Calculated properties

formula, space group, theory, result
tetragonal Rh4Ni3Si, "I4/mmm, #139", HSE06, calculated band gap 0.00 eV
tetragonal AlCuLaSi2, "I-4m2, #119", r²SCAN, "electrons per atom (filled shells, La 5d) 2.4; band centre from the Fermi level (filled shells, La 5d) -2.97 eV; electrons per atom (filled shells, La 4f) 0.2; band centre from the Fermi level (filled shells, La 4f) -1.81 eV; electrons per atom (filled shells, Cu 3d) 9.7; band centre from the Fermi level (filled shells, Cu 3d) -3.73 eV"